Computed values

r²SCAN ΔSCF on r²SCAN+rVV10 geometries predicts that an N atom (bonded to 2 C and Zr) of intact adsorbed Zr(NMe2)4 on clean TiN(100) slab (coverage 0.86 per nm²) (remark: its lab check passed, but had no case like this) has an initial-state part of the N 1s shift (relative to the substrate's own line) of -0.04 eV.